Simulation summary

- Σ9(114) grain boundary in Cu with S in hole 1 and its roomy atom taken out and its tight atom taken out: PET-MAD (a learned potential) average segregation energy per defect -0.271 eV, grain boundary excess volume 1.26 Å
- a Σ27(115) grain boundary in Cu with its tight atom taken out, in a 3-fold cell: PET-MAD (a learned potential) average segregation energy per defect -0.43 eV, grain boundary energy per unit area 1.02 J m⁻², grain boundary excess volume 0.264 Å
- Σ11(113) grain boundary in copper, modeled in a 4-fold cell with carbon both occupying interstice 2 and replacing the host atom at the large-volume site: r2SCAN meta-GGA average segregation energy per defect -0.831 eV, grain boundary energy per unit area -0.272 J m⁻², grain boundary excess volume 0.473 Å, specific resistance AR 0.4513 fΩ m²
- (20-23) grain boundary in Ru with O at interstitial sites 1 and 3: r2SCAN (VASP, on a learned potential's structure, coarse mesh) average segregation energy per defect -1.55 eV
- S-decorated Ru (10-13) grain boundary (interstitial site 1 + loose substitutional site, 2× cell): PET-MAD (a learned potential) average segregation energy per defect -0.84 eV, grain boundary excess volume 0.635 Å
- Σ13(510) grain boundary in Mo with S for its roomy atom and its tight atom taken out, in a 2-fold cell: PET-MAD (a learned potential) average segregation energy per defect -0.939 eV, grain boundary excess volume 0.582 Å
- a Σ3(111) grain boundary in Mo with C in hole 1: PET-MAD (a learned potential) average segregation energy per defect -1.60 eV, grain boundary excess volume 0.364 Å
- Σ11(113) grain boundary in Cu with O at interstitial site 1 (2-fold supercell): r2SCAN (VASP, on a learned potential's structure, coarse mesh) average segregation energy per defect -0.758 eV, grain boundary energy per unit area -0.218 J m⁻²
- Ru(10-11) GB with C_i at site 3 and C_Ru at the small-volume site: r2SCAN (our DFT code, relaxing) average segregation energy per defect -0.747 eV, grain boundary energy per unit area -1.22 J m⁻², grain boundary excess volume 1.02 Å, specific resistance AR 0.804 fΩ m²
- second configuration of a (11-21) grain boundary in ruthenium with two vacancies (expanded site and compressed site) in a cell enlarged by a factor of 3: PET-MAD (a learned potential) average segregation energy per defect -0.158 eV, grain boundary energy per unit area 1.47 J m⁻², grain boundary excess volume 0.289 Å
- a (11-24) grain boundary in Ru with P in hole 1 and B in hole 2: PET-MAD (a learned potential) average segregation energy per defect -2.11 eV, grain boundary energy per unit area -0.395 J m⁻², grain boundary excess volume 0.672 Å